Computed values

Compound & Symmetry & measured & Theory & Remark & Result \\
\hline
rhombohedral antimony(III) iodide & No. 148 & band gap 2.3 eV & DFT-HSE06 & - & calculated minimum direct band gap 2.63 eV \\
LiHoS2 & No. 166 & - & DFT-HSE06 & 4f levels left out & calculated minimum direct band gap 3.90 eV \\
Mg6SbAsN2 & No. 123 & - & DFT-HSE06 & - & calculated minimum direct band gap 1.69 eV; calculated electronic band gap E_g with SOC included 1.58 eV; crystallographic density D_x 3.94 g/cm^3; formation energy ΔE_cp relative to the most competing phases 7 meV per atom \\
Ba2ZnAs2 & Ibam & - & DFT-HSE06 & - & calculated minimum direct band gap 1.36 eV; crystallographic density D_x 5.29 g/cm^3; formation energy ΔE_cp relative to the most competing phases -68 meV per atom \\
Al3BS6 & No. 1 & - & DFT-r2SCAN & - & calculated minimum direct band gap 3.07 eV \\
K4H3Cl & No. 221 & - & DFT-HSE06 & - & calculated minimum direct band gap 4.39 eV \\
TlNi2S3 & No. 164 & - & DFT-HSE06 & - & calculated minimum direct band gap 1.00 eV \\
LiCaSb & Pnma & - & DFT-HSE06 & - & calculated minimum direct band gap 1.22 eV \\
AlTiTaO6 & No. 149 & - & DFT-HSE06 & - & calculated minimum direct band gap 4.22 eV \\
Ba2CeTiO6 & No. 12 & - & DFT-HSE06 & - & calculated minimum direct band gap 4.07 eV \\
ordered Ge0.5Si0.5O2 & No. 82 & - & DFT-HSE06 & - & calculated minimum direct band gap 6.81 eV; crystallographic density D_x 2.89 g/cm^3; formation energy ΔE_cp relative to the most competing phases 15 meV per atom \\
Sr2(BH4)I3 & No. 156 & - & DFT-HSE06 & - & calculated minimum direct band gap 5.06 eV \\
InSn2Cl5 & No. 14 & - & DFT-r2SCAN & - & calculated minimum direct band gap 3.07 eV; calculated electronic band gap E_g with SOC included 3.02 eV \\
RaPbHf2S6 & No. 146 & - & DFT-HSE06 & - & calculated minimum direct band gap 2.08 eV \\
Mg15H22F8 & No. 12 & - & DFT-HSE06 & - & calculated minimum direct band gap 5.97 eV; crystallographic density D_x 1.25 g/cm^3; formation energy ΔE_cp relative to the most competing phases 50 meV per atom \\
HgInAlS4 & No. 82 & - & DFT-r2SCAN & - & calculated minimum direct band gap 1.95 eV \\